We ran DFT (r2SCAN) on a (11-3)-oriented Ir1 La2 O6 Zn1 surface [P2<sub>1</sub>/c, No. 14] (outermost layer O, subsurface 3 O, from the bulk band edges) and found that its ionization energy is 4.5 eV.

We ran hybrid DFT (HSE06) on a magnesium substitutional on indium (Mg<sub>In</sub>) in Ga1 In7 O12 [C2/c, No. 15] (Wyckoff site 4a, x = 0, y = 0, z = 0) (remark: further charges may be stable) and found that its transition level above valence band (+1/0) is 0.30 eV, its transition level below conduction band (+1/0) is 2.35 eV, its transition level above valence band (0/-1) is 0.58 eV and its transition level below conduction band (0/-1) is 2.08 eV.